NiCaSiGe2 (I4mm, #107)
functional: DFT (r2SCAN)
intrinsic resistivity at 300 K: 18.6 micro-ohm cm

ordered ZnSe0.2Te0.8 (I-4m2, #119)
functional: DFT-PBEsol
heat of formation: -0.44 eV per atom

AuSr2O2Cl (R-3m, #166), at the lattice parameters of Sr2AuO2Br
functional: hybrid DFT (HSE06)
calculated energy gap: 4.00 eV

Cu3Ag2Ta (P4mm, #99), under an applied pressure of 4 GPa
functional: hybrid DFT (HSE06)
wavenumber of the lowest-lying optical phonon at the Brillouin zone centre (negative if imaginary): 75.10 cm-1

Ag2SI4 (I4/m, #87)
functional: DFT (r2SCAN)
CBM effective mass: 0.63 mₑ

GaYH6 (R-3m, #166), (0001)-plane biaxial strain: +2%, cell clamped out of plane
functional: hybrid DFT (HSE06)
remark: without LO-TO splitting
highest-frequency Γ mode without LO–TO splitting: 1632 cm-1

ordered Sc0.25In0.5Ga0.25N (Pmm2, #25)
functional: DFT-PBEsol
remark: without LO-TO splitting
highest-frequency Γ mode without LO–TO splitting: 597 cm-1

Cr8Al3B (P422)
functional: DFT-PBEsol
mean atomic volume: 11.8 A^3/atom

TiMnIrSn (F-43m)
functional: HSE12
calculated energy gap: 1.57 eV

ordered SnSe0.5Te0.5 (R-3m, #166)
functional: DFT (LDA)
mean atomic volume: 28.0 A^3/atom

ScAl5N6 (P3m1), -3% biaxial strain in the (0001) plane
functional: DFT (r2SCAN)
wavenumber of the lowest-lying optical phonon at the Brillouin zone centre (negative if imaginary): 60.43 cm-1

Li2NaO9 (Imm2, #44)
functional: DFT-PBEsol
wavenumber of the lowest-lying optical phonon at the Brillouin zone centre (negative if imaginary): 95.49 cm-1

TiCoCu (Cmcm)
functional: DFT (r2SCAN)
heat of formation: -0.20 eV per atom

15R-SiC, under uniaxial strain of +1.6% in the [11-20] direction, other dimensions fixed
functional: SevenNet-l3i5 (machine-learned potential)
energy relative to the unstrained structure: 3.212 meV per atom
uniaxial stress (tension positive): 6.096 GPa

BiZnCu (Cmcm, #63)
functional: r2SCAN+rVV10
remark: without LO-TO splitting
highest-frequency Γ mode without LO–TO splitting: 231 cm-1

ZnBeSeTe (Pmm2, #25), +1% strain applied along the [001] axis
functional: DFT (LDA)
calculated energy gap: 1.37 eV